DFT results

1. gaseous aluminium trichloride dimer (Al2Cl6), Al atom (bonded to 4 Cl; one of 2 alike), molecule in vacuo: r²SCAN+rVV10 shortest bond length Al-Cl 2.07 Å, longest bond length Al-Cl 2.26 Å